Computed values

Compound & System & Method & Remark & Result \\
\hline
Si(100)-(2×1), with one Cl on each dimer atom & etch step (*Si)2(*SiCl)SiCl + HCl(g) → (*Si)2SiCl2 + *SiHCl (HCl breaking the Si-Si dimer bond; doped with P; P in place of a subsurface Si, two bonds from the site), 1.18 nm² cell & transition-state theory on HSE06-D3(BJ)//r²SCAN+rVV10 & r2SCAN+rVV10 missed its lab check on barriers; a state is metallic, and so sensitive to the k-mesh; for very heavy doping, and the dopant's effect is uncertain by about 0.1 eV; its electronic state is in doubt & log10 of the elementary-step rate per free surface site in s⁻¹ from the gas at p = 1 Torr and T = 25 °C -26.1; log10 of the elementary-step rate per free surface site in s⁻¹ from the gas at p = 1 Torr and T = 250 °C -13.6; log10 of the elementary-step rate per free surface site in s⁻¹ from the gas at p = 1 Torr and T = 600 °C -6.9; log10(k/s⁻¹) for barrier crossing from the adsorbed state at 25 °C -20.4; log10(k/s⁻¹) for barrier crossing from the adsorbed state at 250 °C -7.1 \\
α-cristobalite SiO$_{2}$(101) surface with 2.4 trimethylsiloxy groups/nm² and 2.4 OH/nm² & etch step (*O)Si(CH3)3 + COF2(g) → (*O)SiF(CH3)2 + CH3(COF)(g) (COF2 replacing CH3), 1.63 nm^2 surface supercell & transition-state theory on RPBE//r²SCAN+rVV10 & r2SCAN+rVV10 missed its lab check on barriers; the saddle may be that of another motion & log10 of the gas-surface reaction rate per open site in s⁻¹ at 1 Torr and 25 °C, gas phase as the initial state -33.4; log10 of the gas-surface reaction rate per open site in s⁻¹ at 1 Torr and 250 °C, gas phase as the initial state -19.0; log10 of the gas-surface reaction rate per open site in s⁻¹ at 1 Torr and 600 °C, gas phase as the initial state -11.1 \\